Computed values

According to rev-vdW-DF2, the band of the O-H stretch of weakly hydrogen-bonded OH bonded to Si (3 modes per cell) at the reacting site after the step O-H* + HfCl4 → O-HfCl3* + HCl on amorphous SiO2 with 4.1 OH per nm² (1.5 nm² cell) (remark: such values missed their lab check in r2SCAN+rVV10; one small patch, and a learned potential made the glass; the product may have lower forms) has an intensity-weighted centroid of the harmonic frequencies of 3604 1/cm.

At the rev-vdW-DF2 level, the band of the antisymmetric deformation of SiH3 bonded to Si (2 modes per cell) at the reacting site after the step Si2H6(g) → Si2H5* + H* (at the two atoms of one dimer (bare Si and bare Si)) on otherwise H-terminated Si(001)-2×1 (2.4 nm² cell) (remark: the product may have lower forms) shows an intensity-weighted centroid of the harmonic frequencies of 905 1/cm.

According to HSE06-D3(BJ), the band of the bend of NH bonded to two Si (the highest in wavenumber of 3 such; one mode per cell) at the reacting site after the step N-H* + SiMe3Cl → N-SiMe2Cl* + CH4 on (0001) surface of β-Si₃N₄ bearing 6.0 NH₂ and 6.0 NH per square nanometer (1.5 nm² cell) (remark: such values missed their lab check in r2SCAN+rVV10; the product may have lower forms) has a vibrational frequency in the harmonic approximation of 1312 1/cm.

According to DFT-PBEsol, the band of the torsion of CH3 bonded to N (mixed with the torsion of CH3 bonded to C; one mode per cell) at the reacting site after the step N-H* + Hf(NEtMe)4 → N-Hf(NEtMe)3* + HNEtMe on AlN(10-10) fully covered with Al–NH₂ and N–H groups (one adsorbate per top-layer Al or N) (0.9 nm² cell) (remark: the product may have lower forms; less sure, as it couples to atoms that were held) has a vibrational frequency in the harmonic approximation of 290 1/cm.